DFT results

Crystal & Case & Functional & Remark & Result \\
\hline
Y at the Σ19 (116)[1-10] symmetric tilt grain boundary in bcc Mo & one solute atom per 0.61 nm² & r²SCAN & not checked against measurements & free-surface segregation energy from a substitutional site in bulk Mo (negative if bound) (solute at its most stable site on either fracture surface) -3.67 eV \\
Ru segregant at the N-terminated Mo(110)/WC-type TaN(0001) coincidence interface & area per solute 1.05 nm², supercell with 15:14 surface cells, rotation angle 0.4°, in-plane strains in TaN of 1.4% and -0.7% & r²SCAN & not checked against measurements; an idealized interface, with no sites tried inside the TaN; the fracture surfaces are metastable & free-surface segregation energy from a substitutional site in bulk Mo (negative if bound) (solute on the Mo fracture surface) -1.02 eV \\
tin segregated at the Mo(110)∥Si-terminated 3C-SiC(111) coincidence interface & area per solute 0.84 nm², supercell with 6:5 surface cells, rotation angle 19.5°, in-plane strains in SiC of 2.3% and 0.2% & r²SCAN & not checked against measurements; an idealized interface, with no sites tried inside the SiC; includes a transfer of charge that parted faces wouldn't have & free-surface segregation energy from a substitutional site in bulk Mo (negative if bound) (solute on the SiC fracture surface) -2.04 eV \\